Computed values

trigonal ScInAlN3 (P3m1) / DFT (LDA) / theoretical electronic band gap: 1.5 eV